First-principles data

## 4H-SiC, substitutional vanadium on the Si site paired with substitutional F on the C site, 4H polytype, charge +3, spin 1/2, on the quasi-cubic site of C and the quasi-cubic site of Si, about C1 symmetry, nucleus: C with 3 Si at 1.86 to 1.87 Å and 1 V at 1.96 Å, 1.96 Å from the atom with the most spin
r2SCAN on HSE06 geometries results
remark: in a test radical the isotropic part was over 25% off the all-electron value
¹³C isotropic hyperfine parameter a_iso: -8.86 MHz
dipolar ¹³C hyperfine coupling constant T (A∥ = a_iso + 2T): 3.61 MHz

## C (Fd-3m), Ru on C's site, charge +1, spin 1/2, about D2d symmetry, nucleus: C with 4 C at 1.53 to 1.55 Å, 3.92 Å from the atom with the most spin, mean of 4 alike
HSE06 results
¹³C isotropic hyperfine parameter a_iso: 3.99 MHz
dipolar ¹³C hyperfine coupling constant T (A∥ = a_iso + 2T): 1.07 MHz
integrated spin magnetization in the atom's Voronoi volume: 0.006 electrons
PAW-sphere s spin population of the atom: 0.001 electrons
spin-up minus spin-down p occupation in the atom's PAW sphere: 0.004 electrons